Compound; Method; Remark; log10 k_des (s⁻¹) at 200 °C; log10 k_des (s⁻¹) at 300 °C; log10 k_des (s⁻¹) at 400 °C
AlH2F on the Al-terminated (110) surface of Al3Ti; detailed balance with unit sticking on rev-vdW-DF2; this method missed its lab check on binding energies; -1.8; 1.5; 3.7
adsorbed SiI2 on the Si-terminated (011) facet of PtSi (axes chosen so that b < a < c); detailed balance with unit sticking on RPBE//rev-vdW-DF2; the same calculation in rev-vdW-DF2 missed its lab check on binding energies; 3.8; 6.1; 7.7
SiF2 adsorbed on the Si/Ti termination of Ti5Si3(0001); detailed balance with unit sticking on rev-vdW-DF2; "this method missed its lab check on binding energies; the program warned about an electronic state"; -10.4; -5.5; -2.2
NH3 adsorbed on Si-terminated ZrSi2(021) (axes c < a < b); detailed balance with unit sticking on RPBE//rev-vdW-DF2; the same calculation in rev-vdW-DF2 missed its lab check on binding energies; 11.4; 12.2; 12.6